When Re substituting for Sc in zircon-type ScVO4 (I41/amd) (1 in 6) is calculated with r2SCAN+rVV10, the total spin magnetic moment of the cell is 2 μB. When As_Be^× in SrBeAsH (P4/nmm) (32-atom cell) is calculated with LDA (remark: doubtful), the total spin magnetic moment of the cell is 0.001 μB and the maximum local spin moment is 0.000 μB. We ran LDA on Te_Br in Sr2H2BrI (P4mm) (1 in 4) and found that its total spin magnetic moment of the cell is 0.926 μB and its maximum local spin moment is 0.260 μB. We ran GGA-PBEsol on Li_Mg (site 2 of 3) in ordered Mg0.625Zn0.375O (P2/m) (1 in 10) (remark: doubtful: the moment doesn't fit the electron count, so bands are partly filled on this k-mesh) and found that its total spin magnetic moment of the cell is 0.507 μB and its maximum local spin moment is 0.059 μB. When a neutral Mg vacancy (site 1 of 3) in Mg6CrNiO8 (P4/mmm) (32-atom cell) is calculated with HISS, the total spin magnetic moment of the cell is 10 μB and the maximum local spin moment is 2.655 μB. We ran LDA on C substituting for N (site 3 of 3) in PbN3Br (Pnma) (1 in 24) and found that its total spin magnetic moment of the cell is 1 μB and its maximum local spin moment is 0.321 μB. We ran r²SCAN on V_B^× in alpha-CaB2H8 (Fddd) (44-atom cell) and found that its total spin magnetic moment of the cell is 0.999 μB and its maximum local spin moment is 0.070 μB. When N_O (site 2 of 3) in EuAl3B4O12 (R32) (1 in 24) is calculated with HISS, the total spin magnetic moment of the cell is 11 μB and the maximum local spin moment is 5.951 μB. When Na substituting for In in orthorhombic LaInO3 (Pnma) (1 in 8) is calculated with GGA-PBEsol, the total spin magnetic moment of the cell is 1.994 μB and the maximum local spin moment is 0.138 μB. We ran GGA-PBEsol on Cu_Sn in scrutinyite-type tin(IV) oxide (1 in 16) and found that its total spin magnetic moment of the cell is 1 μB and its maximum local spin moment is 0.429 μB. When V_Ba^× in BaSrSiO4 (P21/m) (28-atom cell) is calculated with GGA-PBEsol, the total spin magnetic moment of the cell is 2 μB and the maximum local spin moment is 0.370 μB. We ran GGA-PBEsol on As_S (next to 1 Mo and 2 W) in a sheet of WMoS2Te2 (1 in 12) and found that its total spin magnetic moment of the cell is 0.998 μB and its maximum local spin moment is 0.154 μB. When Pb_Al (site 2 of 4) in Ga2Al4AsSb5 (P3m1) (1 in 16) is calculated with LDA (remark: doubtful: the moment doesn't fit the electron count, so bands are partly filled on this k-mesh), the total spin magnetic moment of the cell is 0.551 μB and the maximum local spin moment is 0.126 μB. When Re_Si (site 1 of 5) in carborundum (P3m1) (1 in 20) is calculated with GGA-PBEsol (remark: doubtful: the moment doesn't fit the electron count, so bands are partly filled on this k-mesh), the total spin magnetic moment of the cell is 0.752 μB and the maximum local spin moment is 0.528 μB. When Na substituting for Mg in MgVO2 (I41/amd) (1 in 8) is calculated with PBEsol+U, the total spin magnetic moment of the cell is 1 μB and the maximum local spin moment is 2.651 μB. We ran r2SCAN+D3(BJ)-ATM on V_Se^× (site 2 of 2) in diyttrium triselenide (C2/m) (30-atom cell) (remark: doubtful: the moment doesn't fit the electron count, so bands are partly filled on this k-mesh) and found that its total spin magnetic moment of the cell is 1.216 μB and its maximum local spin moment is 0.079 μB. When Cd_Al (site 2 of 2) in Al2B4N5As (R3) (1 in 8) is calculated with GGA-PBEsol, the total spin magnetic moment of the cell is 1 μB and the maximum local spin moment is 0.105 μB. We ran r2SCAN+rVV10 on Fe_Cu in stannite-type Cu2CdSnTe4 (25% Fe) (remark: doubtful: the moment doesn't fit the electron count, so bands are partly filled on this k-mesh) and found that its total spin magnetic moment of the cell is 3.125 μB and its maximum local spin moment is 3.074 μB. We ran BEEF-vdW on Mn_Cd (site 2 of 4) in Mg2Cd4S5Se (Cm) (1 in 12) and found that its total spin magnetic moment of the cell is 5.001 μB and its maximum local spin moment is 4.302 μB. We ran GGA-PBEsol on S_O in Ba2Mn2As2O (C2/m) (1 in 4) and found that its total spin magnetic moment of the cell is 0.000 μB and its maximum local spin moment is 3.231 μB. We ran PBEsol+D3 on Se_Br in Ba2CN2Br2 (C2/m) (1 in 8) and found that its total spin magnetic moment of the cell is 1 μB and its maximum local spin moment is 0.724 μB. When V_K^× in scheelite-type potassium tetraoxorhenate(VII) (24-atom cell) is calculated with optB86b-vdW, the total spin magnetic moment of the cell is 1 μB and the maximum local spin moment is 0.115 μB. We ran BEEF-vdW on Ge_V in scheelite-type lutetium vanadate (I41/a) (1 in 4) and found that its total spin magnetic moment of the cell is 0.999 μB and its maximum local spin moment is 0.115 μB. When a copper substitutional on boron in c-boron monophosphide (doped with 3.7% copper) is calculated with SOGGA (remark: doubtful), the total spin magnetic moment of the cell is 0.210 μB and the maximum local spin moment is 0.031 μB. When a neutral Pb vacancy in LiNbO3-type ZnPbO3 (R3c) (40-atom cell) is calculated with optB88-vdW, the total spin magnetic moment of the cell is 3.999 μB and the maximum local spin moment is 0.504 μB. We ran r2SCAN+D3(BJ)-ATM on V_F^× in a sheet of copper trifluoride (32-atom cell) and found that its total spin magnetic moment of the cell is 15 μB and its maximum local spin moment is 1.205 μB. When Al substituting for Sn in Cd2SnSiO6 (R3) (1 in 4) is calculated with LDA, the total spin magnetic moment of the cell is 1 μB and the maximum local spin moment is 0.084 μB. We ran HISS on Cu_Ni in Ti4Ni2O (Fd-3m) (1 in 8) and found that its total spin magnetic moment of the cell is 13.82 μB and its maximum local spin moment is 0.677 μB. We ran r2SCAN+rVV10 on Ag_Ca in CaCdC2O6 (R-3) (1 in 4) and found that its total spin magnetic moment of the cell is 1 μB and its maximum local spin moment is 0.412 μB. We ran r²SCAN on Sc substituting for Sr (site 1 of 2) in α-SrSiO3 (C2/c) (1 in 6) and found that its total spin magnetic moment of the cell is 1 μB and its maximum local spin moment is 0.604 μB. We ran HSE on a neutral As-on-In antisite (site 4 of 4) in In6PAs5 (R3) (48-atom cell) and found that its total spin magnetic moment of the cell is 0.000 μB and its maximum local spin moment is 0.000 μB. When Co_Cu in wurtzite-stannite CZGeS (Pmn21) (12.5% Co) is calculated with r²SCAN, the total spin magnetic moment of the cell is 2 μB and the maximum local spin moment is 1.807 μB.